DFT (r2SCAN) run on CaIr2P2 (P3221) finished: electron effective mass m* = 1.00 m_e
DFT (r2SCAN) run on CaSi(PO4)2 (C2/m) finished: electron effective mass m* = 0.54 m_e